| Compound | Case | Method | Remark | Result |
|---|---|---|---|---|
| otherwise bare InSb(110) | reaction AsH3(g) + CH3* → AsH2* + CH4(g) (exchange with a surface group; the molecule's H atom bonds to the surface group's C atom, and the rest of the molecule stays on the surface) at a surface In atom, with an H-terminated Sb neighbour, 1.80 nm² supercell | RPBE//r2SCAN+rVV10 | not checked against measurements | precursor-state adsorption energy before reaction (negative = bound) -0.01 eV; reaction energy with both reactants and products at infinite separation -0.86 eV; reaction energy from separated reactants to adsorbed products, before desorption -0.72 eV; energy cost of desorbing the gaseous product from the surface -0.13 eV |
| bare monoclinic-phase HfO2(-111) | reaction SiH3(NiPr2) → SiH3* + NiPr2* (dissociative adsorption), computational cell spanning 1.31 nm^2 | r2SCAN+rVV10 | not checked against measurements | energy of adsorption of the unreacted species (exothermic taken as negative) -1.49 eV; relative energy of the product (non-interacting reactants taken as zero) -1.43 eV; reaction energy from the separated reactants to the product, at the best site found -1.64 eV |
| dimerized Si0.5Ge0.5(100)-(2×1) with all dimer atoms singly capped by hydrogen | etch step (*Ge)2(*SiH)Ge• + Cl2(g) → (*Ge)2(*SiH)GeCl + Cl(g) (the dangling bond taking Cl from Cl2), lateral cell size: 1.22 nm² | rev-vdW-DF2//r2SCAN+rVV10 | not checked against measurements; one random arrangement of the alloy; without the halogen atom's spin-orbit coupling | adsorption energy of the pre-reaction complex (negative if exothermic) -0.33 eV |
| α-cristobalite SiO2(101) with 4.9 Cl per nm² | etch step (*O)SiCl3 + Cl2(g) → *OCl + SiCl4(g) (Cl2 breaking the last Si-O back bond; once the site has reacted with 2 HCl), 1.63 nm² cell | HSE06-D3(BJ)//r2SCAN+rVV10 | not checked against measurements | adsorption energy of the pre-reaction complex (negative if exothermic) -0.29 eV; E_rxn (non-interacting products minus non-interacting reactants) 1.48 eV; reaction energy from separated reactants to adsorbed products 1.12 eV; energy required to desorb the volatile reaction product 0.36 eV |